Simulation summary

monoclinic Mn3Pd7 (space group C2/m), (001) surface, outermost layer a half-occupied layer of Mn, subsurface Pd and Pd
functional: r2SCAN meta-GGA
work function: 4.40 eV

SrTiN2 (space group P4/nmm), interstitial Ti
functional: r2SCAN with HSE06 band edges
remark: further charges may be stable
transition level above valence band (+4/+3): 1.85 eV
transition level below conduction band (+4/+3): 0.11 eV
transition level above valence band (+3/+2): 1.89 eV
transition level below conduction band (+3/+2): 0.06 eV
transition level above valence band (+2/+1): 1.93 eV
transition level below conduction band (+2/+1): 0.03 eV